MoCoP (Pnma, no. 62) by r2SCAN + spin-orbit coupling -> μ_orb of Mo (spins ∥ b) 0.008 μB, μ_orb of Co (spins ∥ b) 0.010 μB, orbital moment of Mo for c-axis magnetisation 0.002 μB, orbital moment of Co for c-axis magnetisation 0.016 μB
TiMnSn (P6₃/mmc, no. 194) by r2SCAN + spin-orbit coupling -> orbital moment of Mn for c-axis magnetisation 0.022 μB, Ti orbital moment for magnetization along the a axis -0.025 μB, Mn orbital moment for magnetization along the a axis 0.020 μB
Ba3Rh2O9 (R-3c) by r2SCAN + spin-orbit coupling -> orbital moment of Rh for c-axis magnetisation 0.001 μB, Rh orbital moment for magnetization along the a axis 0.009 μB
Y₂FeNiC (P4/mmm, no. 123) by r2SCAN + spin-orbit coupling -> Fe orbital moment for magnetization along the a axis 0.025 μB